## Cr2GaC MAX phase
optB86b-vdW results
density of states within about 0.4 eV of the Fermi level: 0.908 states/eV per atom

## orthorhombic Ag2TiTe3 (Cmc2_1)
HSE06 results
formation energy: -0.39 eV per atom

## hexagonal IrRh3Cu3 (P6_3/m), Vac_Cu^{×} defect, calculated in a cell of 28 atoms
r2SCAN results
density of states within about 0.4 eV of the Fermi level: 1.025 states/eV per atom

## triclinic CsVAsPS7 (P1)
HSE06 results
largest spin moment on one atom: 1.881 μB
energy of mixing from CsVP2S7 and CsVAs2S7 in the C2 structure: -1.111 meV/atom

## YRhZn, thin (10-10)-oriented layer, ~12 Å thick, indexed on the ordered crystal's axes, outermost Rh replaced by Co
PBEsol results
density of states within about 0.2 eV of the Fermi level: 0.491 states/eV per atom

## Pt2Cu, thin (0001)-oriented layer, ~13 Å thick, outermost Pt replaced by Au
PBEsol+SOC results
remark: doubtful
work function: 5.10 eV

## monoclinic MgCdSeTe (Cc), Xe_i^{×} defect, 32-site supercell, all Δμ = 0 relative to the elemental phases
MS-B86bl results
remark: doubtful: it includes the strain energy of another functional's geometry
formation energy: 3.69 eV

## orthorhombic WPt3 (Pmmn)
EAM (force field) results
volume: 16.0 Å³ per atom

## Na2Fe2OSe2 (I4/mmm), neutral Se vacancy, 35-atom cell
PBEsol results
density of states within about 0.4 eV of the Fermi level: 0.533 states/eV per atom
spin polarisation near the Fermi level: -53.32 %
net spin moment of the cell: 37.25 μB
largest spin moment on one atom: 3.171 μB

## orthorhombic Cu2GeSe3, Li_Ge defect, 1 in every 5 substituted
rev-vdW-DF2 results
remark: doubtful: it includes the strain energy of another functional's geometry
substitution energy: -1.11 eV

## orthorhombic Mg2Cd3Se2Te3 (Imm2), (100) facet, 6.7-Å-thick slab
LDA results
remark: doubtful: it includes the strain energy of another functional's geometry
surface energy: 0.47 J/m²

## ZrTiSn, thin (001)-oriented layer, ~8 Å thick, indexed on the ordered crystal's axes, outermost Sn replaced by Pb
HSE12 results
calculated band gap: 0.00 eV